| Crystal | Method | Length of the P-C bond to the dissociating ligand before dissociation [angstrom] | Total Wiberg-Mayer bond index to the leaving ligand | Relaxed force constant of the bond that breaks [N/m] | QTAIM charge of the leaving ligand in the reactant [e] | D_e (frozen fragment geometries) [kJ/mol] |
|---|---|---|---|---|---|---|
| the gas-phase reaction P(vinyl)Cl2 → PCl2 + vinyl | PBE0-D3(BJ) | 1.803 | 0.98 | 318 | -0.51 | 346 |